First-principles data

gaseous SnF4(C2H4), name: (ethylene)tetrafluorotin by ωB97X-D3(BJ) → charge on the Sn atom from Hirshfeld population analysis (HPA) 0.87 e, Hirshfeld charge per F atom -0.26 e, Hirshfeld partial charge on the coordinated ethylene 0.18 e
acid hydrolysis of the Si–N bond in the silicon nitride cluster model Si(NH$_{2}$)$_{2}$F-NHSiH$_{3}$ by H$_{3}$O⁺ in aqueous solution, extra explicit waters: 2, etchant: 1 M, mechanism: associative by r2SCAN-D4/SMD//B3LYP-D4 (remark: this method missed its lab check; probably overstates the barrier, as another protonated group would leave first; another path, with a much lower barrier, may be taken instead; ωB97M-V's Si-N barriers are far below those from measured etch rates) → largest free energy barrier at 25 °C measured from the reactants or any preceding minimum 30.9 kJ mol⁻¹, log10 of the per-bond transition state theory rate in s⁻¹ at 25 °C in 1 M etchant 7.4
Ni(CO)$_{3}$ on Ni/Si-terminated NiSi(111) in the presence of preadsorbed silicon (5.2 × 10¹⁴ atoms/cm²), surface cell area 1.16 nm² by RPBE//rev-vdW-DF2 (remark: the same calculation in rev-vdW-DF2 missed its lab check on clean surfaces) → reaction energy to form it from solid nickel and gaseous CH$_{4}$, H$_{2}$O and H$_{2}$ 5.81 eV
SiBr$_{2}$/NbSi$_{2}$(10$\bar{1}$2) (Si-terminated) by r2SCAN+rVV10//rev-vdW-DF2 (remark: the same calculation in rev-vdW-DF2 missed its lab check) → adsorption energy, with more negative values meaning stronger binding -2.38 eV, formation energy referenced to gas-phase HBr, SiH$_{4}$ and H$_{2}$ -2.32 eV
isolated neutral I–Au atom pair, state: lowest found, energy reference: free atoms by scalar-relativistic Hartree-Fock (remark: not checked against measurements) → pair potential V(r) at r = 0.4 Å 8917.4 eV, pair potential V(r) at r = 0.45 Å 6237.1 eV, pair potential V(r) at r = 0.5 Å 4522.6 eV, pair potential V(r) at r = 0.6 Å 2545.6 eV, pair potential V(r) at r = 0.7 Å 1480.7 eV, pair potential V(r) at r = 0.8 Å 891.3 eV
GaN(10$\bar{1}$0) clean surface, reaction Mg (adatom) + Ga (top layer) → Mg (top layer) + Ga (adatom) (an adatom's exchange into the top layer), 1.32 nm² surface cell by HSE06-D3(BJ)//r2SCAN+rVV10 (remark: not checked against measurements) → E$_{rxn}$ -1.04 eV
amorphous SiO2 with 4.1 OH per nm², reaction O-H* + Mo(NMe2)4 → O-Mo(NMe2)3* + HNMe2 (Mo(NMe2)4 = tetrakis(dimethylamido)molybdenum) at a full inhibitor layer of (dimethylamino)trimethylsilane (bound by SiMe3(NMe2) + H* → SiC3H9* + C2H7N; 2.8 per nm²), less one molecule per cell,, 1.45 nm² cell by optB88-vdW//r2SCAN+rVV10 (remark: not checked against measurements; from a constrained structure, not a true saddle; its electronic state is in doubt; one patch of a glass that a learned potential made; the slab has a lower form) → saddle-point energy relative to the isolated reactants 0.02 eV, activation energy from the adsorbed state 0.98 eV
short-circuited thin-film capacitor of (001)-oriented P4mm PbTiO$_{3}$ contacted by the SrO planes of two SrRuO$_{3}$(001) electrodes, 17 cation planes thick, ending in TiO2, cubic perovskite SrRuO3 strained to fit the film, abrupt single-domain model, with Zr in place of all the outermost cations at its top interface by LDA on r2SCAN+rVV10 geometries (remark: not checked against measurements) → E$_{up}$ − E$_{down}$ per unit area 0.43 J m-2
amorphous In-Ga-Zn-O (In:Ga:Zn = 2:1:2), O atom (bonded to 2 In and 2 Zn; 3.76 Å from the defect) at an O vacancy holding one H (charge -1; as H on metal; the missing O was bonded to 1 In, 1 Ga and 2 Zn; nearest metals Ga at 1.5 Å, In at 1.9 Å, Zn at 2.2 Å, In at 3.0 Å and In at 3.6 Å) by LAK on r2SCAN geometries (remark: such values missed their lab check; a learned potential made the glass; metals trap two of the electrons, and in HSE06 such forms are almost never as stable as charge +1) → C_Q(¹⁷O) -1.77 MHz
metathesis reaction TiCl$_{4}$ + SiH$_{2}$I$_{2}$ → TiCl$_{3}$I + SiH$_{2}$ClI in the gas phase by ωB97X-D3(BJ) → r_Ti–I (new bond in product 1) 2.50 Å, Mayer bond order of the new Ti-I bond in the first product 1.30, Hirshfeld atomic charge of titanium in product 1 0.36 e, interatomic distance R(Si-Cl) of the newly created bond in the second product 2.04 Å, second-product Mayer bond order for the newly created Si–Cl bond 1.18, q$_{Hirshfeld}$(Si) in product 2 0.30 e
the transition state of the gas-phase reaction Ru(C2H5)Cp(CO)2 + SiH(NH2)3 → RuH(C2H5)(CO)2 + Si(NH2)3(cyclo[CHCHCHCHCH]), singlet path; second reactant: a molecular model of a hydride on nitride; surface modeled: silicon nitride by ωB97X-D3(BJ) (remark: another of the model's groups binds in the highest saddle, which may lie too low) → unsigned imaginary frequency ν$_{i}$ 140 cm^-1, length of the additional Ru-Si bond between the two reactants 2.48 Å, Ru-Si Mayer bond order (extra bond between the reactants) 0.38, length of the additional Ru-N bond between the two reactants 2.16 Å, Ru-N Mayer bond order (extra bond between the reactants) 0.40, Hirshfeld group charge Q of the atoms originating from the first reactant -0.09 e
HNMe2 adsorbed on fluorinated wurtzite ZnO(10-10), with 11.9 F per nm², molecular adsorption, coverage 0.75 nm⁻² by HSE06-D3//r2SCAN+rVV10 (remark: not checked against measurements; the surface is metastable, as it has a lower form; a bond of the surface opens) → E$_{ad}$ (negative values indicate attraction to the surface) -1.50 eV